an O vacancy near the interface of Al2O3 on Ge(001), 0.4 Å into the amorphous Al2O3 from interface 1, the upper (001) face of Ge against Al2O3, at a site bonded to 1 Al + 2 Ge; TASK (remark: one site in one model; includes a wider rearrangement of the stack; the carrier is trapped on other atoms nearby; its rebonding leaves an atom further out short of a bond; not converged with the cell's size; the same calculation in HSE06 missed its lab check); effective Hubbard correlation energy U of the defect at charge -1 -0.81 eV
H_i near the a-SiO$_2$/1L-MoS$_2$ interface, site 0.4 Å deep in the MoS$_2$ monolayer from interface 1, bound to 1 O (charge +1) or to 1 S (charge -1); r2SCAN+rVV10 (remark: one site in one model; includes a wider rearrangement of the stack; its depth differs with its charge; the same calculation in HSE06 missed its lab check); effective Hubbard correlation energy U of the defect at charge 0 0.12 eV
C on Si's site near the interface of SiO2 on 4H-SiC(11-20), 2.0 Å into the amorphous SiO2 from interface 2, at a site bonded to 1 C + 3 O; HISS (remark: one site in one model; includes a wider rearrangement of the stack; not converged with the cell's size; its depth differs with its charge; the same calculation in HSE06 missed its lab check); effective Hubbard correlation energy U of the defect at charge 0 2.05 eV; effective Hubbard correlation energy U of the defect at charge -1 0.02 eV
near-interface Ge dangling bond with three Ge back-bonds at GeO$_2$/Ge(110), at a depth of 0.9 Å in the Ge from interface 1; r²SCAN (remark: one site in one model; the same calculation in HSE06 failed its lab check on Si and SiC); effective Hubbard correlation energy U of the defect at charge 0 0.30 eV
interstitial H near the interface of non-crystalline SiO$_2$ on β-Ga$_2$O$_3$(010), 0.0 Å into the β-Ga2O3 from interface 2, bonded to 1 O at charge +1, bonded to 1 Ga at charge -1; TASK (remark: one site in one model; the H stays a proton, with its electrons on the stack's own atoms; the same calculation in HSE06 missed its lab check); effective Hubbard correlation energy U of the defect at charge 0 -0.61 eV
Si on Hf's site near the interface of monoclinic HfO2(001) on amorphous SiO2, 3.9 Å into monoclinic HfO$_2$ from interface 1, site bonded to 7 O; r²SCAN (remark: one site in one model; the same calculation in HSE06 missed its lab check); effective Hubbard correlation energy U of the defect at charge -1 -0.01 eV
Ga vacancy near the SiO$_2$/GaN(1-100) interface, d = 6.2 Å from interface 2 into GaN, NN: 4 N; TASK (remark: one site in one model; a broken-symmetry spin state; the same calculation in HSE06 missed its lab check); effective Hubbard correlation energy U of the defect at charge 0 0.84 eV
interstitial O near the orthorhombic Hf$_{0.5}$Zr$_{0.5}$O$_2$(100)/amorphous SiO$_2$ interface, 1.6 Å into the orthorhombic Hf0.5Zr0.5O2 from interface 2, bonded to 2 Hf + 1 O + 1 Zr at charge +2, bonded to 1 Hf + 2 Zr at charge -2; HISS (remark: one site in one model; its depth differs with its charge; the same calculation in HSE06 missed its lab check); effective Hubbard correlation energy U of the defect at charge +1 0.30 eV
V_O near an interface of HfO$_2$/SiO$_2$/Si(001), 0.8 Å inside a-SiO$_2$, from interface 3, the second interface of SiO$_2$ with HfO$_2$, site with 2 Hf + 1 Si neighbours; TASK (remark: one site in one model; the defect moves or rebonds away from this site; not converged with the cell's size; the same calculation in HSE06 missed its lab check); effective Hubbard correlation energy U of the defect at charge +1 -1.32 eV
interstitial O near the interface of Al2O3 on cation-terminated In0.5Ga0.5As(001), 0.8 Å into the In0.5Ga0.5As from interface 2, the lower cation-terminated (001) face of In0.5Ga0.5As against Al2O3, bonded to 1 As + 1 In at charge 0, bonded to 1 Ga + 2 In at charge -2; TASK (remark: one site in one model; the same calculation in HSE06 missed its lab check); effective Hubbard correlation energy U of the defect at charge -1 -1.82 eV
interstitial C defect in the near-interface region of an Al$_2$O$_3$/4H-SiC(0001) stack, 0.5 Å into the amorphous Al$_2$O$_3$ from interface 2, the C face, (000-1), of 4H-SiC against Al$_2$O$_3$, bonded to 1 C + 3 Si at charge +2, bonded to 2 Al + 1 C + 1 Si at charge -4; HSE (remark: one site in one model; includes a wider rearrangement of the stack; involves a charge that breaks a bond of the interface's own; the defect moves or rebonds away from this site; not converged with the cell's size; this method missed its lab check); effective Hubbard correlation energy U of the defect at charge -3 0.20 eV
interstitial O near the Al$_2$O$_3$/GaN(0001) interface, at 3.8 Å from interface 1 into amorphous Al$_2$O$_3$ (GaN (0001), Ga face, against Al$_2$O$_3$), q = 0: bonded to 2 Al + 1 O, q = -2: bonded to 3 Al; TASK (remark: one site in one model; the same calculation in HSE06 missed its lab check); effective Hubbard correlation energy U of the defect at charge -1 -0.29 eV
O vacancy near the interface of amorphous Al$_2$O$_3$ on monolayer MoS$_2$, 3.8 Å deep in the a-Al$_2$O$_3$ layer measured from interface 2, bonded to 3 Al; HSE06+D3(BJ) (remark: one site in one model; a nearby site is lower; a lower state of another sort isn't counted; not converged with the cell's size; a lower structure may be missing; this method missed its lab check); effective Hubbard correlation energy U of the defect at charge +1 0.38 eV
Al vacancy near the interface of Si$_3$N$_4$ on the polar faces of Al$_{0.25}$Ga$_{0.75}$N, in Al$_{0.25}$Ga$_{0.75}$N, 3.9 Å from interface 2 (Al$_{0.25}$Ga$_{0.75}$N (000-1), N face, against Si$_3$N$_4$), 4 N neighbours; HSE (remark: one site in one model; this method missed its lab check); effective Hubbard correlation energy U of the defect at charge 0 0.51 eV
near-interfacial O_i defect in an a-HfO$_2$/a-InGa$_3$Zn$_2$O$_8$ stack, 2.5 Å deep in amorphous HfO$_2$ measured from interface 1, +2 state with 2 Hf and 1 O neighbours, -2 state with 3 Hf and 1 Zn neighbours; TASK (remark: one site in one model; the defect moves or rebonds away from this site; the same calculation in HSE06 missed its lab check); effective Hubbard correlation energy U of the defect at charge 0 1.61 eV
interstitial Si near the interface of SiO2 on Si(001) (model 3), 1.0 Å from interface 1 in a-SiO$_2$, bonded to 3 O for q = +2 and to 1 H + 3 Si for q = 0; HSE (remark: one site in one model; includes a wider rearrangement of the stack; the defect moves or rebonds away from this site; this method missed its lab check); effective Hubbard correlation energy U of the defect at charge +1 -1.07 eV